[PET-OMat-S (machine-learned potential)] monoclinic ordered Ge0.5Si2.5P4 [Pm]: volume = 20.7 Å³ per atom
[DFT-r2SCAN] cubic ordered In0.75Ga0.25Sb [P-43m]: density = 5.569 g/cm³, mean distance to the nearest neighbour = 2.745 Å, lattice constant a = 6.453 Å, mean distance from In to its 4 nearest neighbours = 2.829 Å, mean distance from Ga to its 4 nearest neighbours = 2.694 Å